Calculated properties

SrCdSbP in No. 129 by r2SCAN+rVV10, for the best-conducting or the mean polarisation → first plasmon energy Ep (best-conducting or mean polarisation) 13.52 eV
Ca2PtCuP2 in No. 187 by r2SCAN+rVV10 → density 5.83 g cm⁻³, ΔE vs. competing phases 20 meV per atom, cohesive energy (E_coh) 4.74 eV atom⁻¹, electronic density of states at the Fermi level N(EF) 0.24 per eV per atom
ZnIBr in No. 156 by HSE06 → calculated VBM–CBM gap 0.90 eV
Ca2Ir3P in R-3m by r²SCAN → mean atomic volume 16.9 Å^3/atom
Na3Au3Bi2 in No. 166 by HSE06 with spin-orbit coupling → bandgap calculated using HSE06 with SOC 0.00 eV, HSE06 topological band gap 0.00 eV
LiCaMg3Ge3 in No. 25 by r²SCAN → mean atomic volume 21.3 Å^3/atom
Sr3Mg5BeN6 in No. 36 by r2SCAN+rVV10 → density 3.90 g cm⁻³, ΔE vs. competing phases 85 meV per atom, cohesive energy (E_coh) 4.07 eV atom⁻¹
Li3AlF6 in No. 146 by GGA-PBEsol → ε_inf 2.03, frequency of the softest optical mode at the Brillouin-zone center 153 cm⁻¹, highest optical phonon frequency for q → 0 including the nonanalytic term 708 cm⁻¹, reciprocal effective permittivity for polarons (1/ε∞ − 1/ε0) 0.362
GaSe in No. 164 by r2SCAN+D4 → calculated difference between the minimum direct gap and the fundamental band gap of the freestanding monolayer 0.08 eV, monolayer ionization potential 6.02 eV, vacuum-level shift from one side of a freestanding layer to the other 0.00 eV, calculated band gap increase from bulk to freestanding monolayer 1.13 eV, net magnetic moment per unit area of a freestanding monolayer 0 μB per nm²
Cs2AuCdSb in P63/mmc by r²SCAN → net magnetic moment μ 0.00 μB/atom
SbOF in No. 11 by r2SCAN+D4 → ΔEf -1.91 eV atom⁻¹
Zr2CoRu in No. 225 by r²SCAN → mean atomic volume 17.0 Å^3/atom